Simulation summary

Crystal  Space group  System  Method  Highest filled 4f level in r2SCAN+U [eV]  Lowest empty 4f level in r2SCAN+U [eV]
GdAlNb2O6  C2/m  U: 5, valence: 3  r2SCAN+U, with Gd³⁺ and U = 5 eV  -8.0  3.8